## InSiPS2 (No. 16)
r²SCAN results
net spin moment: 0.00 μB/atom